Computed values

* Cu$_2$MoCl$_6$ [R$\bar{3}$]: SOGGA DOS near E$_F$ (about ±0.2 eV) 0.473 states/eV per atom, spin polarization near the Fermi level 99.98 %, highest spin moment of any atom 1.772 μ_B
* Y$_2$Mn$_2$Ga$_2$B [C2/m], +0.5% isotropic strain within the (100) plane: HISS (remark: doubtful: it relaxed to a cell whose proportions differ from the given one's by over 8%) DOS near E$_F$ (about ±0.2 eV) 0.254 states/eV per atom, E$_{strained}$ − E$_{unstrained}$ 0.456 meV per atom, mean in-plane stress σ$_∥$ (positive = tensile) 0.918 GPa